crystal, space group, functional, result
BiK₂SbS₄, P2/m, r²SCAN+rVV10, shortest Sb–S bond length 2.79 Å; shortest Bi–S bond length 2.83 Å; shortest K–S bond length 3.14 Å
PaZrSe4, C2/m, r²SCAN+rVV10, magnetic moment on the protactinium atom 0.68 μ_B; magnetic moment on the zirconium atom 0.09 μ_B
Sc₄RhCu₂Al intermetallic, R3̄m, DFT (r2SCAN), C11 161 GPa; C12 83.7 GPa; C13 57.7 GPa; C33 190 GPa; C44 43.2 GPa; C14 -10.0 GPa
Al₃Ag₂IrZr₂Hf, Amm2, DFT (r2SCAN), "ε1 at 633 nm 0.83; optical dielectric constant (imaginary part, 633 nm) 16"